{"compound": "VMoPt4Si6", "space_group": "#6", "system": "neutral Si vacancy (site 1 of 6), cell size N_atoms = 24", "method": "r2SCAN meta-GGA", "density of states within about 0.4 eV of the Fermi energy [states/eV per atom]": 0.380}
{"compound": "Ti3AuH3", "space_group": "#223", "system": "Ga replacing Au, 1-in-4 replacement", "method": "SG4", "density of states within about 0.4 eV of the Fermi energy [states/eV per atom]": 0.574}
{"compound": "Nb2Sn2S7Se", "space_group": "#156", "system": "neutral S-on-Sn antisite defect (site 2 of 2), cell size N_atoms = 36", "method": "r2SCAN+D3(BJ)", "density of states within about 0.4 eV of the Fermi energy [states/eV per atom]": 0.329}
{"compound": "ZrTa5Mo6", "space_group": "Immm", "method": "r2SCAN meta-GGA", "density of states within about 0.4 eV of the Fermi energy [states/eV per atom]": 0.890}